First-principles data

crystal & symmetry & system & method & remark & highest phonon wavenumber at q = 0 (without LO–TO splitting) [1/cm] \\
\hline
monoclinic PtSSe & C2/m & -1.2% isotropic strain within the (100) plane & rev-vdW-DF2 & without LO-TO splitting & 334 \\
cubic SnSrH$_6$ & Fm$\bar{3}$m & - & PBEsol & without LO-TO splitting & 1784 \\
tetragonal Rb$_2$SBr$_4$ & I4/mmm & - & HSE06 & without LO-TO splitting & 209 \\
trigonal Be$_2$HgCd$_3$Te$_6$ & P3m1 & - & PBEsol & without LO-TO splitting & 471 \\